Be3HgSe4 in P-43m | DFT (LDA) | mean electron mass: 0.15 electron masses
Lu3 Nb1 O7 in Cmcm | DFT-r2SCAN (remark: doubtful) | mean electron mass: 2.20 electron masses
Rb2CdTiO4 in I-4 | AM05 | mean electron mass: 0.63 electron masses
GeS2 in I-42d, +2% biaxial strain in the (100) plane, other dimensions held | GLLB-SC (remark: doubtful) | mean electron mass: 0.64 electron masses